When MgCdZn2S4 in P3m1, no. 156 is calculated with PBE, the cell parameter a is 3.973 angstrom and the lattice constant c is 13.06 angstrom.
When Si5C4Ge in Cm, no. 8 is calculated with PBE, the cell parameter a is 10.84 angstrom, the length of lattice vector b is 3.172 angstrom and the lattice constant c is 8.058 angstrom.
We ran PBE on a Fe-on-Ni substitution in PdNiSi in P31m, no. 157 (1 in every 9 substituted) and found that its cell parameter a is 6.129 angstrom, its lattice constant c is 3.555 angstrom, its ⟨d⟩ from the doped site to its 4 NNs is 2.331 angstrom and its ΔV_atom/V_atom is 0.325 %.
We ran r²SCAN on an In-on-Al substitution in CsCl-type ScAl (1 in every 16 substituted) and found that its cell parameter a is 3.382 angstrom, its ⟨d⟩ from the doped site to its 8 NNs is 2.968 angstrom and its ΔV_atom/V_atom is 1.107 %.
When a Cr-on-Ta substitution in BaSrHfTaO6 in F-43m, no. 216 (1 in every 4 substituted) is calculated with PBE, the cell parameter a is 8.224 angstrom, the ⟨d⟩ from the doped site to its 6 NNs is 2.039 angstrom and the ΔV_atom/V_atom is -1.213 %.
When Ti substituting for Bi (site 2 of 2) in ScBi2FeO6 in R3 (1 in 6) is calculated with PBEsol, the cell parameter a is 5.561 angstrom, the lattice constant c is 14.07 angstrom, the ⟨d⟩ from the doped site to its 6 NNs is 2.013 angstrom and the ΔV_atom/V_atom is -2.887 %.
We ran r²SCAN on a Ta-on-Nb substitution (site 1 of 5) in NbSiC2 in Pm, no. 6 (20% Ta-doped) and found that its cell parameter a is 5.936 angstrom, its length of lattice vector b is 3.207 angstrom, its lattice constant c is 12.61 angstrom, its ⟨d⟩ from the doped site to its 5 NNs is 2.151 angstrom and its ΔV_atom/V_atom is -0.117 %.
When CaTi2O5 in Pmmn is calculated with PBE, the cell parameter a is 3.605 angstrom, the length of lattice vector b is 11.74 angstrom, the lattice constant c is 5.038 angstrom, the mass density is 3.361 g cm⁻³, the mean nearest-neighbor separation is 1.887 angstrom and the shortest interatomic distance is 1.714 angstrom.